1. In_Si defect coordinated to 1 Ge and 3 Si at site 2 in plane 3 of Si0.5Ge0.5/a-Ti0.33(Si,Ge)0.67 junction sample 4: r2SCAN (VASP, relaxed) segregation energy from the bulk -0.53 eV, shift of the electron barrier 0.484 eV, volume added by the dopant 7.58 Å³